Q: What does RPBE give for the (001) surface plane of Zn2Ni (space group Cmm2, #35) (remark: on the Ni side of (001), C next to Ni, O to Zn)?
A: The dissociative chemisorption energy of CO2 with fragments on neighbouring sites at the RPBE level is 0.00 eV.

Task: estimate the RPBE result for the (114) surface plane of D023 Pd3Mn (remark: on (114), C next to Pd, O to Mn and Pd).
Answer: dissociative chemisorption energy of CO2 with fragments on neighbouring sites at the RPBE level 0.24 eV

Task: estimate the RPBE result for the (201) surface plane of AlIn2PtPd4 (space group Pbam, #55) (remark: on (201), C next to Pd, O to Al and In).
Answer: dissociative chemisorption energy of CO2 with fragments on neighbouring sites at the RPBE level 0.54 eV

Q: What does RPBE give for the (112) surface plane of AlCuPt2 (space group I4/mmm, #139) (remark: on (112), C next to Pt, O to Al, Cu and Pt)?
A: The dissociative chemisorption energy of CO2 with fragments on neighbouring sites at the RPBE level is 0.27 eV.

Task: estimate the RPBE result for the (11-20) surface plane of ordered Sn0.75Ge0.25Te (space group R3m, #160) (remark: on (11−20), C nearest to Sn, O to Ge and Te).
Answer: dissociative chemisorption energy of CO2 with fragments on neighbouring sites at the RPBE level 1.91 eV

Q: What does RPBE give for the (001) surface of YPd4Cu6Au2 (space group Immm) (remark: on the YPd2Au2 side of (001), C next to Pd, O to Au, Pd and Y)?
A: The dissociative chemisorption energy of CO2 with fragments on neighbouring sites at the RPBE level is 0.40 eV.

Q: What does RPBE give for the (001) surface plane of Pd6Ac2Si (space group P4mm, #99) (remark: on the AcPd side of (001), C next to Pd, O to Ac and Pd)?
A: The dissociative chemisorption energy of CO2 with fragments on neighbouring sites at the RPBE level is -1.19 eV.

Q: What does RPBE give for the (001) surface plane of Ga3Pt9Er2 (space group I4/mmm, #139) (remark: on (001), C next to Pt, O to Ga and Pt)?
A: The dissociative chemisorption energy of CO2 with fragments on neighbouring sites at the RPBE level is 1.75 eV.

Task: estimate the RPBE result for the (001) surface of NaNi28Zn22Ga5 (space group C2/m) (remark: on the NaNi4Zn2Ga side of (001), C next to Ni, O to Na, Ni and Zn).
Answer: dissociative chemisorption energy of CO2 with fragments on neighbouring sites at the RPBE level -0.28 eV

Q: What does RPBE give for the (10-11) surface of Ba2Pt3Ag8Cd6 (space group R-3m) (remark: on (10−11), C next to Pt, O to Ag, Ba and Cd)?
A: The dissociative chemisorption energy of CO2 with fragments on neighbouring sites at the RPBE level is -0.23 eV.